## aqueous reaction Hf(OSiH3)2(OH)-OSiH3 + HF (Hf–O cleavage, Hf silicate cluster model), 3 extra explicit H2O, [etchant] = 1 M, incoming ligand coordinates to the metal first
B3LYP-D4/C-PCM results
remark: this method missed its lab check; the metal has fewer neighbors than in many solids, so may react far more easily than its film; the metal may hold too few waters; ωB97M-V's barriers on metals are below measured ones; forms with a further bridge, which can be much lower, were left out
free energy difference at 25 °C between the two points that fix the ωB97M-V barrier (upper minus lower): 69.1 kJ/mol